[r²SCAN] CdHg3Te4 (space group I-42m), +2% biaxial strain in the (100) plane, other dimensions held: calculated Eg = 0.0 eV
[HSE] Pb2Hf7O16 (space group R-3), +5.4% shear strain between [1-100] and [0001]: calculated Eg (direct) = 4.823 eV, total energy per atom referenced to zero strain = 11.42 meV per atom, τ = 5.408 GPa
[r²SCAN] CoCrPt₆ (space group P4mm), +1% isotropic strain within the (001) plane: relative change in the (001) interplanar spacing = -1.099 %
[vdW-DF-cx] C26H16Te2 (space group P2/c) (remark: doubtful: it includes the strain energy of another functional's geometry): E_f = 0.2 eV per atom
[r²SCAN] Ge₄S₂SeTe (space group R3m), ordered, space group R3m, 10% unlike pairs: E_f = -0.1 eV per atom
[rev-vdW-DF2] F₂O₆P₂Si (space group P3̄), +1.5% (0001) biaxial strain, out-of-plane dimension fixed (remark: doubtful): orientationally averaged effective hole mass (harmonic average) = 2.770 m₀
[rev-vdW-DF2] HfSe₄Ta (space group P3̄m1), +1% isotropic strain within the (0001) plane: V/N = 24 A^3/atom
[r²SCAN] Ge₂O₇Sr₃ (space group I4/mmm): E_f = -2.6 eV per atom